Simulation summary

Ba₃CeCr₂O₉ (No. 5) | HSE06 hybrid DFT | calculated Eg^dir 2.48 eV